atomic hydrogen on Mo(100), 1.3 H atoms/nm², most stable site by rev-vdW-DF2 -> Δz of H from the topmost clean-surface atoms (positive outward) 1.44 Å, distance between H and the closest Mo atom 1.92 Å, Bader charge of the hydrogen atom -0.43 e